Relaxed structures from a DFT study of interstitial C near the interface of nitrided SiO2 on the polar faces of 4H-SiC

They can include metastable forms and reference structures, such as a clean host or a free molecule. Learned potentials proposed many of the starting structures, and made any amorphous part.

A periodic cell (C167H6N26O124Si244), relaxed in HSE06:
567
Lattice="10.6704 11.089 0 -11.524 11.089 0 -0.4669 -0.38 26.8402" pbc="T T T"
C -3.534 11.776 0.569
C 7.567 11.782 0.562
C 3.303 7.283 0.708
C 0.209 7.939 0.692
C 1.606 13.15 0.73
C -9.485 13.151 0.729
C 2.861 18.377 0.708
C -0.224 19.032 0.699
C -0.963 2.934 0.826
C -4.759 6.512 0.768
C -1.397 14.029 0.823
C -5.166 17.599 0.774
C 1.22 5.056 0.887
N -2.719 8.78 0.915
N 8.375 8.774 0.922
N -5.689 9.559 0.9
N 5.415 9.55 0.897
N -0.549 10.966 0.922
N 10.548 10.965 0.925
C 0.791 16.146 0.889
N -1.846 5.819 1.035
N -8.644 10.245 0.968
N 2.457 10.246 0.966
N -6.515 12.455 0.961
N 4.585 12.458 0.952
N 6.673 14.691 0.999
N -7.317 15.372 1.002
N 3.772 15.368 1
N -4.434 14.659 1.065
N -2.253 16.915 1.076
Si -6.07 7.849 1.308
Si 5.042 7.835 1.308
Si 1.999 8.545 1.345
Si -1.047 9.283 1.316
Si -3.991 9.999 1.282
Si 7.109 10.001 1.283
Si -1.793 12.219 1.329
Si 9.307 12.218 1.332
Si -1.474 20.371 1.326
Si 0.771 3.329 1.447
Si 2.951 5.512 1.449
Si -3.049 7.071 1.425
Si -6.956 10.75 1.393
Si 4.145 10.749 1.389
Si -9.942 11.411 1.378
Si 1.154 11.411 1.377
Si -4.84 12.966 1.397
Si 6.259 12.985 1.373
Si -7.756 13.672 1.39
Si 3.337 13.673 1.385
Si 0.338 14.42 1.445
Si 2.522 16.602 1.446
Si -3.463 18.152 1.443
Si 1.566 19.635 1.351
Si -2.319 4.131 1.458
Si -0.157 6.245 1.487
Si -2.749 15.221 1.462
Si -5.671 15.845 1.484
Si 5.419 15.862 1.458
Si -0.575 17.339 1.503
C -6.103 7.768 3.219
C 4.996 7.77 3.219
C 1.996 8.492 3.241
C -0.968 9.234 3.225
C -3.966 10.022 3.208
C 7.132 10.026 3.207
C -1.838 12.218 3.232
C 9.26 12.218 3.233
C 1.566 19.582 3.247
C -1.396 20.325 3.233
C 0.751 3.33 3.311
C -2.263 4.084 3.321
C 2.886 5.561 3.314
C -0.117 6.284 3.336
C -3.117 7.052 3.297
C -6.954 10.726 3.276
C 4.146 10.728 3.271
C -9.942 11.466 3.266
C 1.155 11.465 3.265
C -4.812 12.927 3.281
C 6.287 12.94 3.261
C -7.807 13.677 3.281
C 3.289 13.676 3.277
C 0.322 14.419 3.311
C -2.689 15.172 3.328
C -5.666 15.916 3.336
C 5.432 15.913 3.321
C 2.459 16.65 3.312
C -0.537 17.376 3.349
C -3.543 18.144 3.309
Si 0.303 1.601 3.9
Si 2.457 3.826 3.93
Si -0.547 4.557 3.937
Si -3.538 5.325 3.938
Si 4.585 6.063 3.928
Si 1.593 6.784 3.922
Si -1.406 7.535 3.919
Si -4.397 8.292 3.877
Si 6.7 8.296 3.882
Si -7.387 9 3.881
Si 3.712 9.001 3.879
Si 0.725 9.735 3.884
Si -2.257 10.482 3.86
Si 8.841 10.484 3.864
Si -5.246 11.217 3.906
Si 5.853 11.226 3.896
Si -8.234 11.954 3.909
Si 2.863 11.955 3.906
Si -0.125 12.69 3.898
Si -3.114 13.436 3.911
Si 7.983 13.437 3.906
Si -6.093 14.17 3.922
Si 5.003 14.174 3.913
Si 2.029 14.915 3.927
Si -0.973 15.647 3.942
Si -3.962 16.414 3.947
Si 4.159 17.148 3.921
Si 1.17 17.873 3.929
Si -1.83 18.625 3.927
Si 0.298 20.825 3.889
C 0.302 1.604 5.789
C 2.45 3.832 5.81
C -0.546 4.566 5.813
C -3.538 5.321 5.815
C 4.581 6.062 5.81
C 1.59 6.788 5.809
C -1.408 7.534 5.802
C -4.401 8.279 5.782
C 6.696 8.281 5.786
C -7.386 9 5.786
C 3.712 9.001 5.784
C 0.729 9.733 5.78
C -2.259 10.476 5.764
C 8.838 10.477 5.767
C -5.247 11.22 5.801
C 5.851 11.224 5.794
C -8.232 11.959 5.8
C 2.865 11.959 5.797
C -0.125 12.693 5.788
C -3.11 13.436 5.8
C 7.987 13.436 5.795
C -6.089 14.179 5.805
C 5.008 14.179 5.799
C 2.023 14.92 5.808
C -0.972 15.655 5.818
C -3.965 16.411 5.822
C 4.156 17.149 5.805
C 1.165 17.878 5.814
C -1.834 18.624 5.809
C 0.302 20.823 5.784
Si 0.738 3.332 6.416
Si -2.262 4.081 6.413
Si 2.877 5.561 6.424
Si -0.126 6.302 6.416
Si -3.117 7.047 6.425
Si -6.101 7.78 6.425
Si 4.995 7.783 6.428
Si 2.009 8.511 6.429
Si -0.977 9.255 6.416
Si -3.966 9.993 6.415
Si 7.13 9.997 6.416
Si -6.955 10.724 6.423
Si 4.143 10.726 6.419
Si -9.941 11.456 6.406
Si 1.157 11.455 6.403
Si -1.832 12.194 6.401
Si 9.265 12.196 6.401
Si -4.815 12.943 6.427
Si 6.282 12.946 6.424
Si -7.794 13.686 6.42
Si 3.303 13.686 6.417
Si 0.312 14.42 6.416
Si -2.688 15.169 6.417
Si -5.67 15.91 6.433
Si 5.427 15.909 6.428
Si 2.452 16.649 6.423
Si -0.552 17.39 6.42
Si -3.544 18.137 6.43
Si 1.583 19.599 6.432
Si -1.404 20.345 6.42
C -1.406 1.102 8.278
C 0.738 3.335 8.296
C -2.268 4.087 8.283
C -5.247 4.819 8.314
C 2.88 5.561 8.3
C -0.131 6.308 8.291
C -3.114 7.043 8.316
C -6.103 7.775 8.314
C 4.994 7.777 8.317
C -9.09 8.51 8.327
C 2.007 8.51 8.325
C -0.976 9.259 8.309
C -3.968 9.992 8.307
C 7.128 9.993 8.308
C -6.957 10.725 8.317
C 4.141 10.725 8.315
C -9.938 11.452 8.284
C 1.16 11.451 8.282
C -1.832 12.19 8.278
C -4.816 12.949 8.313
C 6.281 12.949 8.311
C -7.789 13.691 8.296
C 3.309 13.69 8.294
C 0.312 14.423 8.296
C -2.695 15.176 8.286
C -5.675 15.909 8.318
C 2.454 16.649 8.299
C -0.558 17.397 8.293
C -3.541 18.133 8.32
C -1.403 20.348 8.312
Si -1.003 2.836 8.867
Si -3.964 3.591 8.937
Si 1.165 5.095 8.891
Si -1.827 5.803 8.934
Si -4.823 6.544 8.945
Si -2.682 8.77 8.941
Si -5.675 9.493 8.948
Si -11.639 10.982 8.938
Si -0.541 10.982 8.936
Si -3.535 11.716 8.936
Si 7.562 11.717 8.937
Si -6.525 12.453 8.942
Si 4.572 12.453 8.941
Si -9.487 13.165 8.889
Si 1.611 13.165 8.888
Si -1.429 13.924 8.867
Si -4.391 14.68 8.939
Si 0.739 16.183 8.891
Si -2.254 16.892 8.936
Si -5.25 17.635 8.949
Si -3.11 19.861 8.944
Si -7.807 7.277 8.958
Si 3.289 7.278 8.96
Si 0.294 8.02 8.953
Si 5.422 9.494 8.95
Si -8.666 10.234 8.957
Si 2.432 10.234 8.956
Si -7.378 15.415 8.952
Si 3.72 15.414 8.95
Si -0.133 19.109 8.955
C -1.011 2.835 10.714
C -9.477 13.155 10.747
C 1.621 13.155 10.746
C -1.437 13.923 10.714
C 0.741 16.196 10.749
C -3.957 3.597 10.829
C 1.167 5.108 10.75
C -1.823 5.8 10.833
C -4.821 6.544 10.838
C -2.681 8.779 10.832
C -5.682 9.483 10.845
C 5.415 9.483 10.848
C -11.631 10.992 10.84
C -0.534 10.992 10.839
C -3.534 11.722 10.831
C 7.563 11.722 10.832
C -6.53 12.454 10.834
C 4.567 12.454 10.834
C -4.384 14.686 10.831
C -2.251 16.89 10.835
C -5.248 17.634 10.842
C -3.108 19.869 10.835
C -7.816 7.269 10.862
C 3.281 7.27 10.864
C 0.28 8.017 10.859
C -8.673 10.228 10.866
C 2.425 10.228 10.865
C -7.376 15.418 10.858
C 3.722 15.416 10.856
C -0.147 19.106 10.861
Si 0.733 3.334 11.141
Si 0.307 14.423 11.14
Si -1.387 1.144 11.435
Si -2.23 4.064 11.435
Si -3.106 7.048 11.432
Si -1.813 12.232 11.434
Si -4.823 12.962 11.437
Si 6.274 12.962 11.439
Si -2.656 15.152 11.436
Si -3.532 18.137 11.435
Si -5.231 4.821 11.476
Si 2.845 5.541 11.49
Si -0.12 6.276 11.488
Si -6.11 7.75 11.49
Si 4.987 7.752 11.494
Si -9.111 8.494 11.484
Si 1.985 8.495 11.485
Si -0.979 9.281 11.473
Si -3.977 9.999 11.451
Si 7.12 10 11.454
Si -6.956 10.726 11.458
Si 4.141 10.726 11.461
Si -9.934 11.484 11.502
Si 1.164 11.484 11.501
Si -7.819 13.69 11.46
Si 3.279 13.689 11.46
Si -5.657 15.911 11.479
Si 2.419 16.629 11.488
Si -0.546 17.365 11.487
Si -1.405 20.371 11.476
C 0.734 3.33 12.864
C 0.308 14.418 12.863
C -1.37 1.173 13.332
C -3.098 7.06 13.294
C -3.988 10.01 13.335
C 7.109 10.011 13.339
C -6.96 10.712 13.346
C -1.796 12.262 13.331
C -4.84 12.975 13.304
C 6.257 12.976 13.306
C -3.524 18.15 13.298
C -2.193 4.052 13.352
C -5.191 4.833 13.389
C 2.823 5.503 13.426
C -0.129 6.253 13.439
C -6.128 7.721 13.409
C 4.968 7.722 13.414
C -9.129 8.484 13.366
C 1.966 8.486 13.369
C -0.987 9.315 13.38
C 4.136 10.713 13.35
C -7.836 13.703 13.366
C 3.261 13.703 13.367
C -2.619 15.139 13.351
C -5.617 15.922 13.391
C 2.398 16.59 13.422
C -0.554 17.341 13.438
C -1.412 20.404 13.384
C -9.933 11.507 13.486
C 1.165 11.508 13.487
Si 0.358 1.842 13.887
Si -2.691 2.361 13.918
Si 2.21 3.737 13.879
Si -0.373 4.384 13.891
Si -3.433 5.334 13.916
Si -1.421 7.585 13.949
Si -7.413 8.983 13.921
Si 3.681 8.984 13.926
Si -2.296 10.557 13.94
Si 8.801 10.558 13.944
Si -5.269 11.252 13.937
Si 5.827 11.253 13.942
Si -0.069 12.931 13.886
Si -3.117 13.448 13.918
Si 1.784 14.826 13.878
Si -0.799 15.471 13.89
Si -3.856 16.422 13.919
Si -6.546 5.962 14.048
Si -4.398 8.265 13.962
Si 6.7 8.265 13.966
Si -8.19 11.979 13.995
Si 2.907 11.98 14
Si -6.102 14.218 13.984
Si 4.994 14.219 13.986
Si -1.844 18.673 13.951
Si 4.551 5.962 14.051
Si 1.565 6.736 14.079
Si -10.377 9.744 14.061
Si 0.715 9.747 14.061
Si 1.14 17.822 14.075
C 0.734 3.301 15.177
C 0.308 14.389 15.175
H -4.385 8.261 15.442
H 6.715 8.261 15.446
O -3.143 5.461 15.529
O -7.607 8.94 15.542
O 3.478 8.945 15.547
O -3.555 16.545 15.53
O -2.709 2.199 15.556
O -2.552 10.746 15.573
O 8.544 10.748 15.576
O -7.886 12.061 15.617
O 3.213 12.065 15.623
O -3.137 13.284 15.556
O 4.544 5.673 15.689
N -1.597 7.786 15.66
N -5.225 11.504 15.677
N 5.871 11.51 15.683
N -6.15 14.195 15.744
N 4.945 14.2 15.747
O 4.119 16.766 15.688
N -2.01 18.868 15.663
N 0.727 9.436 15.805
N 0.317 20.516 15.804
N 1.626 6.806 15.858
N 1.209 17.885 15.852
Si -3.607 11.851 16.182
Si 7.491 11.856 16.185
H 0.718 3.273 16.264
Si -8.962 8.437 16.277
Si 2.12 8.449 16.282
Si -6.47 12.556 16.276
Si 4.627 12.563 16.285
H 0.292 14.361 16.263
Si -2.115 6.332 16.422
Si -2.525 17.413 16.424
O -0.745 5.457 16.689
Si -0.627 8.787 16.686
Si -6.512 15.585 16.726
Si 4.585 15.591 16.728
O -1.156 16.537 16.697
Si -1.033 19.864 16.687
Si 0.6 6.27 17.168
Si 0.194 17.348 17.169
O -4.979 5.192 17.703
O -2.884 6.783 17.739
O 0.021 7.697 17.712
O -5.404 16.275 17.699
O -3.3 17.866 17.737
O -0.387 18.773 17.712
O -8.506 8.43 17.804
O 2.57 8.463 17.81
O -1.332 9.703 17.818
O -3.622 11.974 17.76
O 7.48 11.981 17.763
O -7.598 15.017 17.83
O 3.501 15.027 17.837
O -1.725 20.789 17.814
O -6.63 12.597 17.889
O 4.473 12.613 17.9
Si -4.232 6.37 18.512
Si -4.645 17.444 18.511
O 1.136 5.673 18.599
O 0.755 16.75 18.593
O -5.149 7.695 18.679
O 5.969 7.683 18.693
Si -7.534 13.665 18.733
Si 3.568 13.681 18.749
O 0.256 0.679 18.833
O -0.139 11.748 18.8
O -9.021 13.079 18.937
O 2.083 13.089 18.949
Si -1.087 10.49 19.201
Si 10.009 10.478 19.208
Si -8.64 8.865 19.336
O -9.055 10.425 19.345
O -5.068 10.35 19.311
O 6.007 10.356 19.289
Si -3.908 11.487 19.262
Si 7.187 11.474 19.258
Si 2.462 8.873 19.352
O 2.08 10.441 19.4
Si -9.817 11.839 19.553
Si 1.29 11.846 19.56
Si -5.573 8.855 19.729
Si 5.532 8.854 19.724
O 8.554 10.806 19.746
O -2.522 10.868 19.765
O -3.679 5.846 19.928
O -4.079 16.894 19.912
Si 0.653 6.406 20.005
O -7.163 8.804 19.971
O 3.944 8.771 19.972
Si 0.264 17.465 20.008
O -0.985 6.25 20.102
O 1.418 7.856 20.074
O -4.124 12.826 20.133
O 6.998 12.811 20.141
O -1.369 17.268 20.064
O 1 18.931 20.071
O -6.901 13.846 20.196
O 4.185 13.871 20.221
O -0.386 9.844 20.551
O -0.812 20.926 20.56
Si -2.312 5.537 20.734
Si -2.707 16.601 20.717
O -2.192 3.91 20.811
O -2.622 14.976 20.869
O -4.899 8.466 21.136
O 6.231 8.508 21.13
O -10.099 11.968 21.155
O 0.961 11.995 21.152
Si -3.183 2.728 21.321
Si -3.636 13.798 21.343
O 1.141 5.687 21.374
O 0.751 16.772 21.395
Si -6.419 13.665 21.721
Si 4.69 13.706 21.743
Si -10.894 10.705 21.822
Si 0.19 10.716 21.815
O -5.017 14.464 21.895
O 6.109 14.476 21.878
O -3.495 10.417 22.145
O 7.577 10.538 22.116
O -2.543 6.106 22.22
O -6.074 12.142 22.167
O 4.986 12.175 22.192
O -2.895 17.261 22.168
O -2.431 1.907 22.502
Si -4.49 9.205 22.494
Si 6.645 9.28 22.468
O -2.916 12.925 22.504
O -7.611 14.128 22.689
O -0.579 0.095 22.754
O -9.853 9.942 22.801
O 1.248 9.96 22.781
O -1.016 11.168 22.763
O 3.557 14.231 22.75
Si 1.226 5.762 22.977
Si -2.575 11.421 22.999
Si 8.541 11.481 22.99
Si 0.856 16.876 23
O -5.767 9.805 23.271
O 5.361 9.83 23.267
O -3.749 8.153 23.42
O 7.485 8.275 23.365
Si -3.756 17.787 23.401
O 1.754 4.323 23.451
Si -3.376 6.6 23.49
O 2.265 6.89 23.468
O 1.402 15.462 23.524
O -5.176 17.009 23.459
O 1.906 18.01 23.462
Si -6.234 11.317 23.551
Si 4.858 11.327 23.564
O -4.715 5.713 23.683
O -0.148 6.094 23.742
O -0.524 17.204 23.76
Si 3.125 3.655 23.942
O -7.794 11.303 23.879
O 3.306 11.261 23.922
Si 2.752 14.765 24.032
Si -9.068 10.372 24.159
Si 1.995 10.371 24.163
O 4.138 4.766 24.535
O 8.188 11.13 24.547
Si 5.214 5.964 24.6
O 4.512 7.422 24.575
O -2.922 11.081 24.56
O -6.525 7.328 24.701
O -2.894 17.662 24.745
Si -5.817 5.875 24.841
O -2.481 6.532 24.816
Si -8.121 7.531 24.802
Si 2.916 7.535 24.786
O -5.385 11.945 24.799
O 5.71 11.964 24.807
O 3.755 15.787 24.781
O 2.421 9.04 24.948
O -8.559 9.061 24.927
Si -0.997 6.045 25.116
O -10.004 11.253 25.129
O 1.054 11.259 25.117
O 2.221 13.64 25.067
O -8.887 13.676 25.06
Si -1.426 17.15 25.102
O -0.048 2.178 25.237
O -0.473 13.302 25.237
O -2.824 2.367 25.381
O -3.236 13.42 25.37
O -1.133 4.472 25.505
Si -3.921 11.935 25.527
Si 7.177 11.956 25.525
O -1.583 15.581 25.496
Si 1.436 1.68 25.69
Si 0.996 12.771 25.692
Si -1.802 14.016 25.847
Si -1.363 2.911 25.852
O -4.534 15.946 25.959
O 2.59 6.692 26.141
O -0.298 7.13 26.138
O 2.101 17.815 26.146
O -0.756 18.233 26.147
O -4.999 5.873 26.227
C -5.402 16.771 26.192
H 0.791 4.682 26.638
H 0.352 15.781 26.639
